First-principles data

PBE run on ScSbSeTe2, 2D sheet finished: mean distance to the nearest neighbour = 2.902 Å, height between the outermost atoms = 6.884 Å, lattice constant a = 4.132 Å, mean distance from the Sc site to its 6 nearest neighbours = 2.872 Å
LDA run on SnSi5 (space group Imm2) finished: hole mass (harmonic mean over directions) = 0.198 m_e, shear modulus (Hill average) = 56.76 GPa, Young's modulus (Hill average) = 139.4 GPa